First-principles data

Compound  Case  Method  Remark  log10 equilibrium constant (25 °C)  Standard-state reaction Gibbs free energy (25 °C) [kJ/mol]
ligand exchange [RuO(OH)₄] + C₆H₈O₇ → [RuO₂(C₆H₆O₇)(H₂O)] + 2 H₂O in water  ligand, in any protonation state: citrate  ωB97M-V/SMD//B3LYP-D4 with no outer waters  not checked against measurements, and ωB97M-V/SMD's mean absolute error on binding constants is 9.3 log units  1.4  -7.7